Simulation summary

At the HSE06 on r2SCAN geometries level, a Zn atom (bonded to 3 O at 1.86 to 1.88 Å) in amorphous InGaZnO4 of low density (5.24 g/cm³) (defect-free, quenched sample 5) (remark: such values missed their lab check; a learned potential made the glass) shows a quadrupole coupling C_Q of ⁶⁷Zn of 57.0 MHz.